DFT results

formula, symmetry, functional, result
tetragonal Pd9Cr2V, P4/mmm, r2SCAN meta-GGA, bulk modulus 170 GPa
orthorhombic GaRu2B, Cmcm, r2SCAN meta-GGA, bulk modulus 264 GPa
Sc2Te3, C2/m, r²SCAN+rVV10, "electrons per atom (filled shells, Sc 3d) 1.7; band centre from the valence band top (filled shells, Sc 3d) -2.57 eV; electrons per atom (filled shells, Te 5s) 1.8; band centre from the valence band top (filled shells, Te 5s) -11.04 eV; electrons per atom (filled shells, Te 5p) 4.6; band centre from the valence band top (filled shells, Te 5p) -2.62 eV"
monoclinic C12H16Cl2O2, P21/c, r²SCAN+rVV10, quadrupole coupling size (Cl) 65.3 MHz; highest NQR line (Cl) 32.6 MHz
orthorhombic thallium manganese trichloride (TlMnCl3), Pnma, r²SCAN+U+rVV10, energy of formation -1.48 eV per atom
triclinic C20H15N2OP, P-1, r²SCAN+rVV10, mean electron mass 17.00 electron masses
tetragonal IrRuBaB2, I-4m2, r2SCAN meta-GGA, elastic constant (C11) 208 GPa; elastic constant (C12) 39.0 GPa; elastic constant (C13) 68.0 GPa; elastic constant (C33) 121 GPa; elastic constant (C44) 21.7 GPa; elastic constant (C66) 123 GPa
orthorhombic PtCaSr, Pnma, r2SCAN meta-GGA, interband ε2 (0.5 eV) 32; interband ε2 (0.75 eV) 35; interband ε2 (1 eV) 30; interband ε2 (1.25 eV) 32; interband ε2 (1.5 eV) 27; interband ε2 (2 eV) 11